Simulation summary

CuHg2GaTe4 [I-4, no. 82], neutral Te antisite on the Hg site (Te_Hg) (site 1 of 2), periodic cell with 32 atoms by r2SCAN => average outward movement of the atoms coordinating the defect site 0.153 Å, largest displacement of a host atom 0.661 Å
LaZrNi2Ge2 [P-3m1, no. 164], neutral Ni monovacancy (V_Ni), periodic cell with 24 atoms by r2SCAN => average outward movement of the atoms coordinating the defect site 0.012 Å, largest displacement of a host atom 0.227 Å
ScPdGa [P-6m2], neutral Sc vacancy, 36-atom cell by r2SCAN => average outward movement of the atoms coordinating the defect site -0.041 Å, largest displacement of a host atom 0.364 Å
TaNb2WS8 [R3m, no. 160], neutral Ta antisite on the Nb site (Ta_Nb) (site 2 of 2), periodic cell with 36 atoms by r2SCAN+D3(BJ) => average outward movement of the atoms coordinating the defect site -0.008 Å, largest displacement of a host atom 0.010 Å
HfZrSe3Te [C2/m, no. 12], neutral Hf antisite on the Zr site (Hf_Zr) (next to 6 Se), periodic cell with 36 atoms by r2SCAN+D3(BJ) => average outward movement of the atoms coordinating the defect site -0.020 Å, largest displacement of a host atom 0.022 Å
ScHfPt4Si2 [Amm2], neutral Hf vacancy, 32-atom cell by r2SCAN => average outward movement of the atoms coordinating the defect site -0.013 Å, largest displacement of a host atom 0.309 Å
BaMg4Pd [Pmma, no. 51], neutral Pd monovacancy (V_Pd), periodic cell with 24 atoms by r2SCAN => average outward movement of the atoms coordinating the defect site 0.068 Å, largest displacement of a host atom 0.130 Å
Ta4Mo3 [I4/mmm, no. 139], neutral Mo monovacancy (V_Mo) (site 2 of 2), periodic cell with 35 atoms by r2SCAN => average outward movement of the atoms coordinating the defect site -0.038 Å, largest displacement of a host atom 0.047 Å
HfTi4Se5Te5 [P3m1, no. 156], neutral Se monovacancy (V_Se) (site 1 of 5), periodic cell with 45 atoms by r2SCAN+D3(BJ) => average outward movement of the atoms coordinating the defect site 0.370 Å, largest displacement of a host atom 0.379 Å
TaNb3VN5 [Amm2], neutral N vacancy (site 1 of 5), 50-atom cell by r2SCAN => average outward movement of the atoms coordinating the defect site 0.047 Å, largest displacement of a host atom 0.080 Å
Ca2PtPdSn4 [Amm2], neutral Pd vacancy, 32-atom cell by r2SCAN => average outward movement of the atoms coordinating the defect site -0.058 Å, largest displacement of a host atom 0.137 Å
In4AsSb3 [I-42m, no. 121], neutral Sb antisite on the As site (Sb_As), periodic cell with 32 atoms by r2SCAN => average outward movement of the atoms coordinating the defect site 0.133 Å, largest displacement of a host atom 0.134 Å